{"formula": "m-zirconia", "case": "substitutional Mn on the Zr site, charge 0, spin 3/2, about C1 symmetry, nucleus: Mn with 6 O at 1.84 to 2.16 Å, part of the defect and with the most spin", "xc": "r2SCAN on HSE06 geometries", "N↑ − N↓ in the atom's Voronoi cell [electrons]": 2.927}
{"formula": "monoclinic HfO2", "sg": "P21/c", "case": "Zr on Hf's site next to interstitial N, charge 0, spin 1/2, about C1 symmetry, nucleus: Hf with 7 O at 2.07 to 2.29 Å and 1 N at 2.21 Å, 2.21 Å from the atom with the most spin", "xc": "hybrid DFT (HSE06)", "remark": "this charge is never the stable one", "N↑ − N↓ in the atom's Voronoi cell [electrons]": -0.008, "d contribution to the site's PAW-sphere spin magnetisation [electrons]": -0.008}
{"formula": "Si (silicon)", "case": "O-Se pair (O_{i}–Se_{Si}), charge +1, spin 1/2, about Cs symmetry, nucleus: Si with 3 Si at 2.34 Å and 1 Se at 2.43 Å, 4.22 Å from the atom with the most spin", "xc": "PBEsol on HSE06 geometries", "remark": "probably depends on the cell's size", "N↑ − N↓ in the atom's Voronoi cell [electrons]": 0.056}
{"formula": "ZrSiO4 (zirconium silicate)", "sg": "I41/amd", "case": "vacancy-F pair (V_{Si}–F_{O}), charge 0, spin 1/2, about Cs symmetry, nucleus: Si with 4 O at 1.62 to 1.64 Å, 3.38 Å from the atom with the most spin", "xc": "r2SCAN on HSE06 geometries", "N↑ − N↓ in the atom's Voronoi cell [electrons]": 0.000}
{"formula": "4H-silicon carbide", "case": "Ti-Cl pair (Ti_{Si}–Cl_{C}), 4H polytype, charge -1, spin 1, on the quasi-cubic site of C and the quasi-cubic site of Si, about Cs symmetry, nucleus: Si with 4 C at 1.81 to 1.91 Å, 3.17 Å from the atom with the most spin, mean of 2 alike", "xc": "DD-PBE0 on HSE06 geometries", "N↑ − N↓ in the atom's Voronoi cell [electrons]": 0.014}
{"formula": "hexagonal lanthanum oxide", "case": "substitutional Cr on the La site, charge +1, spin 1, about C3v symmetry, nucleus: La with 7 O at 2.33 to 2.69 Å, 3.38 Å from the atom with the most spin, mean of 3 alike", "xc": "r2SCAN on HSE06 geometries", "N↑ − N↓ in the atom's Voronoi cell [electrons]": 0.004}
{"formula": "HfSiO4", "sg": "I41/amd", "case": "La on Hf's site next to interstitial H, charge +2, spin 1, about C1 symmetry, nucleus: Si with 4 O at 1.60 to 1.65 Å, 1.65 Å from the atom with the most spin", "xc": "r2SCAN on HSE06 geometries", "remark": "the defect's images may have set the spin's place", "N↑ − N↓ in the atom's Voronoi cell [electrons]": -0.009}
{"formula": "zinc-blende SiGe", "sg": "F-43m", "case": "substitutional Ir on the Si site, an ordered alloy, charge 0, spin 1/2, about C3v symmetry, nucleus: Si with 4 Ge at 2.40 Å, 7.93 Å from the atom with the most spin, mean of 3 alike", "xc": "DD-PBE0 on HSE06 geometries", "N↑ − N↓ in the atom's Voronoi cell [electrons]": 0.009}
{"formula": "wurtzite AlN", "sg": "P63mc", "case": "Sc on Al's site next to interstitial H, charge 0, spin 1/2, about Cs symmetry, nucleus: Sc with 1 H at 2.03 Å and 4 N at 2.05 to 2.11 Å, part of the defect, 2.03 Å from the atom with the most spin", "xc": "hybrid DFT (HSE06)", "remark": "this charge is never the stable one", "N↑ − N↓ in the atom's Voronoi cell [electrons]": 0.024, "site-projected net spin of s character (PAW sphere) [electrons]": -0.001, "l = 1 component of the spin population in the atom's PAW sphere [electrons]": 0.009, "d contribution to the site's PAW-sphere spin magnetisation [electrons]": 0.027}
{"formula": "Ge (germanium)", "case": "vanadium interstitial, at the measured lattice, charge +1, spin 2, about Td symmetry, nucleus: Ge with 4 Ge at 2.44 to 2.45 Å, 6.19 Å from the atom with the most spin, mean of 12 alike", "xc": "PBEsol on HSE06 geometries", "remark": "not a gapped ground state in this method", "N↑ − N↓ in the atom's Voronoi cell [electrons]": 0.008}
{"formula": "β-Si3N4", "sg": "P63/m", "case": "Nb on Si's site, charge 0, spin 1/2, about Cs symmetry, nucleus: Si with 4 N at 1.73 to 1.75 Å, 4.58 Å from the atom with the most spin", "xc": "PBEsol on HSE06 geometries", "N↑ − N↓ in the atom's Voronoi cell [electrons]": 0.005}
{"formula": "GaAs (gallium arsenide)", "case": "vacancy-Si pair (V_{As}–Si_{As}), charge +1, spin 1/2, about Cs symmetry, nucleus: Ga with 3 As at 2.45 to 2.46 Å, with the most spin", "xc": "PBEsol on HSE06 geometries", "remark": "this charge is never the stable one", "N↑ − N↓ in the atom's Voronoi cell [electrons]": 0.324}
{"formula": "alpha-alumina", "sg": "R-3c", "case": "Ge-Ge pair (Ge_{Al}–Ge_{Al}), charge +1, spin 1/2, about C3 symmetry, nucleus: Al with 6 O at 1.83 to 2.00 Å, 3.4 Å from the atom with the most spin, mean of 3 alike", "xc": "DD-PBE0 on HSE06 geometries", "remark": "this charge is never the stable one", "N↑ − N↓ in the atom's Voronoi cell [electrons]": 0.002}
{"formula": "MgO", "sg": "Fm-3m", "case": "Au on Mg's site, charge 0, spin 1/2, about D4h symmetry, nucleus: Au with 6 O at 2.19 to 2.37 Å, part of the defect and with the most spin", "xc": "DD-PBE0 on HSE06 geometries", "N↑ − N↓ in the atom's Voronoi cell [electrons]": 0.564}
{"formula": "HfZrO4 (HZO)", "sg": "Pc", "case": "W-Si pair (W_{Hf}–Si_{Hf}), polar orthorhombic phase, Hf and Zr in alternate (001) planes, charge +1, spin 1/2, about C1 symmetry, nucleus: Zr with 7 O at 2.05 to 2.26 Å, 3.38 Å from the atom with the most spin", "xc": "r2SCAN on HSE06 geometries", "N↑ − N↓ in the atom's Voronoi cell [electrons]": 0.007}
{"formula": "GaN (gallium nitride)", "case": "Si-Cd pair (Si_{Ga}–Cd_{Ga}), charge +1, spin 1/2, about C1 symmetry, nucleus: Cd with 4 N at 2.13 to 2.27 Å, part of the defect, 2.27 Å from the atom with the most spin", "xc": "DD-PBE0 on HSE06 geometries", "N↑ − N↓ in the atom's Voronoi cell [electrons]": 0.041}